Calculated properties

## atomic ruthenium on the Ru(0001) surface precovered with boron at 23.6 atoms/nm², cell cross-section 1.02 nm^2
RPBE//rev-vdW-DF2 results
remark: the same calculation in rev-vdW-DF2 missed its lab check on clean surfaces; the layer has a lower arrangement that the search missed; the search may have missed a lower arrangement of the layer
formation energy relative to Ru(s): -0.36 eV
ΔE$_{ads}$ relative to the clean surface (positive = weaker adsorption): -1.59 eV

## N_O defect in amorphous InGaZnO$_4$ with a low mass density of 5.53 g cm⁻³, O position, pre-defect bond distances (Å): 1.83 (Ga), 1.98 (Zn), 2.16 (In), 2.49 (Zn), E$_C$ − E$_F$ = 0, ref. ½N$_2$ and ½O$_2$
DD-PBE0 results
remark: a learned potential made the glass; not checked against measurements, and a related check on crystals missed; a single hole may be bound too weakly; one site in one model
formation energy at charge 0: 4.57 eV

## SiH$_3$SiH$_2$* on Rh(111) at an acac precoverage of 1.9 nm⁻², 1.57 nm² cell, acac: acetylacetonate
RPBE//rev-vdW-DF2 results
remark: the same calculation in rev-vdW-DF2 missed its lab check on clean surfaces; a bond is so stretched that an adsorbate may be little more than its pieces; an adsorbed state may be short-lived
formation energy (reference species: SiH$_4$(g), H$_2$(g)): -2.47 eV

## hfac adsorbed on Ir(111), hfac: hexafluoroacetylacetonate
r2SCAN+rVV10//rev-vdW-DF2 results
remark: the same calculation in rev-vdW-DF2 missed its lab check
formation energy relative to H$_2$O(g), CH$_4$(g), HF(g) and H$_2$(g): 8.78 eV

## OBO/Mo(110) adsorption system
optB88-vdW//rev-vdW-DF2 results
remark: the same calculation in rev-vdW-DF2 missed its lab check
E$_f$ [H$_2$O(g)/BH$_3$(g)/H$_2$(g) reference]: -3.89 eV